First-principles data

Compound; Case; Functional; Remark; log10(reaction probability per collision from the gas) at 300 °C, site blocking by the layer ignored
reaction Ru(cod)(CO)3* → Ru(cyclo[CCH2CH2CHCHCH2CH2CH])(CO)3* + H* on Ru(0001) precovered with 1.3 cod per nm²; 1.59 nm² cell, cod: 1,5-cyclooctadiene; harmonic transition-state theory on rev-vdW-DF2; "this method missed its lab check on clean surfaces' barriers; only an estimate, as no saddle converged; may be too fast, as any rise to the separated fragments isn't counted"; 0.0